| formula | space group | case | method | efficiency of one zone of a flat lens at a wavelength of 365 nm [%] |
|---|---|---|---|---|
| double perovskite tricalcium tungstate | - | - | Meep, on r2SCAN with the gap of HSE06 | 68.5 |
| wurtzite gallium(III) arsenide | P6₃mc | - | Meep, on r2SCAN+rVV10 with the gap of HSE06 | 11.4 |
| RbTlO2 | R-3m | - | Meep, on r2SCAN with the gap of HSE06 | 27.3 |
| monoclinic Ag₂Mg₂TeO₆ | C2/m | - | Meep, on r2SCAN with the gap of HSE06 | 53.6 |
| Mg3WO6 | P21/c | - | Meep, on r2SCAN with the gap of HSE06 | 73.2 |
| rhombohedral magnesium orthotellurate | R-3 | - | Meep, on r2SCAN with the gap of HSE06 | 35.8 |
| monoclinic Pb₂YSbO₆ | C2/c | gap: HSE06, wavelength: 365, pitch: 164, height: 252 | Meep, on r2SCAN+rVV10 with the gap of HSE06 | 77.6 |
| monoclinic tristrontium tellurate | P2₁/c | - | Meep, on r2SCAN with the gap of HSE06 | 41.4 |